DFT results

formula	symmetry	case	functional	remark	result
MgY3C	Pm-3m	+1% uniaxial strain along [110]	DFT (r2SCAN)	-	lowest optical phonon at the zone centre (negative if imaginary) 106.0 cm⁻¹
CuYSn	P63mc	-	hybrid DFT (HSE06)	-	lowest optical phonon at the zone centre (negative if imaginary) 100.5 cm⁻¹
rhombohedral graphite (carbon)	R-3m	at p = 4.5 GPa	rev-vdW-DF2	-	lowest optical phonon at the zone centre (negative if imaginary) 843.0 cm⁻¹
KNaMg2Bi2	P4mm	-	PET-OMat-S (machine-learned potential)	-	lowest optical phonon at the zone centre (negative if imaginary) 49.18 cm⁻¹
GaIn<sub>3</sub>SSe<sub>3</sub>	R3m	at p = 3 GPa	rVV10	-	lowest optical phonon at the zone centre (negative if imaginary) 27.36 cm⁻¹
TiNi4	I4/m	-	EAM (force field)	-	lowest optical phonon at the zone centre (negative if imaginary) 176.8 cm⁻¹
LuS<sub>4</sub>Ta	C2/c	-	DFT (r2SCAN)	-	lowest optical phonon at the zone centre (negative if imaginary) 70.03 cm⁻¹
MgAg2GeSe4	I-4	-0.8% uniaxial strain along [100]	hybrid DFT (HSE06)	-	lowest optical phonon at the zone centre (negative if imaginary) 27.09 cm⁻¹
lead dioxide	I4<sub>1</sub>/amd	under biaxial strain of +3% in the (100) plane, other dimensions fixed	DFT (LDA)	-	lowest optical phonon at the zone centre (negative if imaginary) 53.26 cm⁻¹
Rb2AuBr	R-3m	-	GAM	-	lowest optical phonon at the zone centre (negative if imaginary) 44.95 cm⁻¹; mean electronic relative permittivity 3.004; long-wavelength refractive index (mean over directions) 1.733; birefringence (extraordinary less ordinary index) -0.039
cubic rubidium magnesium chloride	-	-0.5% biaxial strain parallel to (110)	DFT (PBEsol)	-	lowest optical phonon at the zone centre (negative if imaginary) 66.75 cm⁻¹; mean electronic relative permittivity 2.922; long-wavelength refractive index (mean over directions) 1.709
F<sub>6</sub>TlZn	P-1	-	rVV10	doubtful: it relaxed to a cell whose proportions differ from the given one's by over 8%	lowest optical phonon at the zone centre (negative if imaginary) 106.3 cm⁻¹
AgHfPdZn	F-43m	-	hybrid DFT (HSE06)	-	lowest optical phonon at the zone centre (negative if imaginary) 92.94 cm⁻¹
Ir<sub>2</sub>La<sub>2</sub>Ni	Immm	+4.5% biaxial strain parallel to (001)	PET-OMat-S (machine-learned potential)	-	lowest optical phonon at the zone centre (negative if imaginary) 61.23 cm⁻¹
InAl3P4	P3m1	+4.5% shear strain between [0001] and [1-100]	DFT (r2SCAN)	-	lowest optical phonon at the zone centre (negative if imaginary) 60.14 cm⁻¹; mean electronic relative permittivity 7.824; long-wavelength refractive index (mean over directions) 2.797
Fe<sub>3</sub>Si<sub>2</sub>W	P4/mmm	+1.5% [100] uniaxial strain, lateral dimensions fixed	DFT (r2SCAN)	-	lowest optical phonon at the zone centre (negative if imaginary) 126.6 cm⁻¹